First-principles data

According to optB88-vdW//r²SCAN+rVV10, the reaction O-H* + HfCl4 → O-HfCl3* + HCl at a full inhibitor layer of (dimethylamino)trimethylsilane (bound by SiMe3(NMe2) + H* → SiC3H9* + C2H7N; 2.5 per nm²) on hydroxylated α-cristobalite SiO2(101) (4.9 single silanols/nm²) (1.63 nm² cell) (remark: not checked against measurements) has a reaction energy (from the separated reactants to the adsorbed products) of 0.31 eV and a reaction energy (from the separated reactants to the separated products) of 0.55 eV. At the optB88-vdW//r²SCAN+rVV10 level, the reaction C5H9O2* + H2O → tBuCOOH + OH* at a full inhibitor layer of pivalic acid (bound by tBuCOOH + OH* → C5H9O2* + H2O; 3.3 per nm²) on amorphous HfO2 with 6.7 OH/nm² (1.19 nm² cell) (remark: r2SCAN+rVV10 missed its lab check on layers' densities and losses; one patch of a glass that a learned potential made) shows a reaction energy (from the separated reactants to the adsorbed products) of -0.15 eV, a reaction energy (from the separated reactants to the separated products) of 0.95 eV and a desorption energy of the gaseous product of 1.10 eV. At the rev-vdW-DF2//r²SCAN+rVV10 level, the reaction Mo(PhEt)2 → C16H19Mo* + H* (by C-H scission; Mo(PhEt)2 = bis(ethylbenzene)molybdenum) on clean Cu(111) (1.48 nm² cell) (remark: not checked against measurements; a structure isn't fully relaxed) shows a reaction energy (from the separated reactants to the adsorbed products) of -1.12 eV. At the r²SCAN+rVV10 level, the reaction [C4H9S]* + MoCl5 → Cl* + [C4H9S]MoCl4* at a full inhibitor layer of butanethiol (bound by BuSH → C4H9S* + ½ H2; 5.3 per nm²), less one molecule per cell, on W(110) + (2×1)-O(3-fold hollow) at θ = 1/2 (1.70 nm² cell) (remark: not checked against measurements; the reference layer relaxed to a lower form) shows a reaction energy (from the separated reactants to the adsorbed products) of -1.82 eV and a reaction energy (from the separated reactants to the separated products) of 0.31 eV. According to optB88-vdW//r²SCAN+rVV10, the reaction C4H4N* + H2 → pyrrole + H* at a full inhibitor layer of pyrrole (bound by pyrrole → C4H4N* + ½ H2; 3.9 per nm²) on bare TiN(100) (1.78 nm² cell) (remark: r2SCAN+rVV10 missed its lab check on layers' densities and losses) has a reaction energy (from the separated reactants to the adsorbed products) of 0.27 eV, a reaction energy (from the separated reactants to the separated products) of 1.14 eV and a desorption energy of the gaseous product of 0.86 eV.